DFT results

At the DFT (r2SCAN) level, tetragonal K2MgSb (space group P4/nmm) shows a formation energy from the elements of -0.53 eV per atom. At the r2SCAN+rVV10 level, cubic Rb2BaGeTe4 (space group P2_13) shows a formation energy from the elements of -1.06 eV per atom. At the DFT (r2SCAN) level, orthorhombic RbIrTaO6 (space group Imm2) shows a formation energy from the elements of -1.90 eV per atom. According to r2SCAN+rVV10, Mg3HgTe4 (space group P-43m) has a formation energy from the elements of -0.80 eV per atom. According to DFT (r2SCAN), tetragonal Re8CuBe5 (space group P4/mmm) has a formation energy from the elements of -0.09 eV per atom. At the DFT (r2SCAN) level, rhombohedral Sc2ZnB6 (space group R-3m) shows a formation energy from the elements of -0.48 eV per atom. In experiments on TiO2 (I41/amd), the formation enthalpy is -939.7 kJ/mol (anatase, 298 K). According to r2SCANh, anatase TiO2 has a formation energy from the elements of -3.37 eV per atom. At the DFT (r2SCAN) level, La2Pt2O7 (space group Fd-3m) shows a formation energy from the elements of -2.08 eV per atom. According to DFT (r2SCAN), cubic Fe4AlSi3 (space group Im-3m) has a formation energy from the elements of -0.29 eV per atom. According to DFT (r2SCAN), MoRe3 (space group P63/mmc) has a formation energy from the elements of 0.15 eV per atom. According to DFT (r2SCAN), monoclinic Li2Ba6AgRe3N12 (space group P2_1/m) has a formation energy from the elements of -0.90 eV per atom. According to DFT (r2SCAN), Tl2GaAlTe4 (space group I-42m) has a formation energy from the elements of -0.51 eV per atom. According to hybrid DFT (HSE06), In7Sb3Te6 (space group F222) has a formation energy from the elements of -0.34 eV per atom. At the DFT (r2SCAN) level, trigonal BaHf2N3 (space group P-3m1) shows a formation energy from the elements of -1.67 eV per atom. At the r2SCAN+rVV10 level, AlGeSi2Te (space group R-3m) shows a formation energy from the elements of -0.18 eV per atom. According to DFT (r2SCAN), cubic Fe3Pt (space group Pm-3n) has a formation energy from the elements of -0.21 eV per atom.